{"formula": "gold(111) on scandium disilicate (111)", "xc": "r2SCAN+rVV10", "interfacial distance [Å]": 2.39}
{"formula": "rhodium(111) on lanthanum aluminate (112̄0)", "xc": "r2SCAN+rVV10", "interfacial distance [Å]": 1.96}